r2SCAN meta-GGA predicts that Sn4NO (No. 109) has a mean atomic volume of 23 Å^3/atom. DFT (PBEsol) predicts that Zr7C3N4 (No. 166) (-0.5% uniaxial strain along [11-20]) has a mean atomic volume of 12 Å^3/atom. PET-MAD-S 1.6 (machine-learned potential) predicts that IrSc6TeSe (No. 190) has a mean atomic volume of 21 Å^3/atom. DFT-LDA gives post-perovskite magnesium metagermanate (-1% biaxial strain in the (001) plane) a hole conductivity effective mass (directional harmonic mean) of 1.706 m₀. HSE06 hybrid DFT gives ordered CuGa2S3I0.5Br0.5 (No. 1) (at 3 GPa) a computed minimum direct energy gap of 2.363 eV. DFT (PBEsol) predicts that ordered CoPTe0.625Se0.375 (No. 1) (-3% biaxial strain in the (001) plane) has a hole conductivity effective mass (directional harmonic mean) of 0.353 m₀, a strain energy E_s of 34.10 meV atom⁻¹ and an average in-plane stress (tensile positive) of -12.41 GPa. PET-OMat-S (machine-learned potential) predicts that Al4FeLa (No. 51) has a mean atomic volume of 18 Å^3/atom. DFT (PBEsol) gives InSbF6 (R-3) (remark: doubtful: two programs disagree under PBEsol) a hole conductivity effective mass (directional harmonic mean) of 3.571 m₀. PET-OMat-S (machine-learned potential) predicts that Na2InBiI6 (R3) (remark: without LO-TO splitting) has a top zone-centre optical mode of 126 1/cm. HSE06 hybrid DFT predicts that BaTeBr6 (C2/m) has a computed minimum direct energy gap of 1.771 eV. r2SCAN meta-GGA gives ordered AlP0.2As0.8 (No. 166) a formation energy per atom of -0.3 eV atom⁻¹. PET-OMat-S (machine-learned potential) gives Pd6TaSc (No. 65) a B_0 of 163 GPa. HSE06 hybrid DFT gives AlLuH6 (No. 166) (at 2 GPa) a computed minimum direct energy gap of 3.853 eV and a hole conductivity effective mass (directional harmonic mean) of 0.435 m₀. DFT (PBEsol) gives 4H-germanium carbide (-4.5% uniaxial strain along [0001]) a hole conductivity effective mass (directional harmonic mean) of 0.402 m₀, a strain energy E_s of 35.95 meV atom⁻¹ and a uniaxial normal stress (compression negative) of -21.64 GPa. PBEsol+DMFT gives SnFe3Se2 (No. 194) (on the lattice of Fe3SnTe2) a long-time d-shell moment in the paramagnet (maximum over sites) of 2.625 μ_B and an instantaneous d-shell moment (maximum over sites) of 2.814 μ_B. SevenNet-0 (machine-learned potential) gives alpha-cristobalite silica (No. 92) an energy relative to the Fd-3m phase of -11.16 meV atom⁻¹.